Simulation summary

TiAg$_{2}$Al$_{5}$ (No. 123) was studied in r²SCAN, where its atomic volume equals 15.9 Å³/atom.

Within r²SCAN+rVV10, the (100) surface of CuI (Pnma) is found to have a surface formation energy of 0.27 J m⁻².

Within HSE, Ag$_{2}$TeO$_{3}$ (No. 14) is found to have a calculated E$_{g}$^dir of 3.29 eV and a calculated band gap in the presence of spin-orbit coupling of 3.09 eV.

Within r²SCAN, Zr$_{4}$CuP$_{5}$ (No. 10) is found to have an atomic volume of 18.5 Å³/atom.